[r²SCAN] La2Cu2GeZn (space group P-6m2, #187): formation energy per atom = -0.48 eV atom⁻¹
[LDA] lead titanium tin oxide (PbTi2SnO6) (space group Amm2, #38) (remark: doubtful: it includes the strain energy of another functional's geometry): formation energy per atom = -2.67 eV atom⁻¹
[r²SCAN] barium zinc oxide (BaZnO2) (space group Cmcm, #63): formation energy per atom = -2.26 eV atom⁻¹
[LAK] NiIn4 (space group Pm-3m) (remark: doubtful: it includes the strain energy of another functional's geometry): formation energy per atom = 0.01 eV atom⁻¹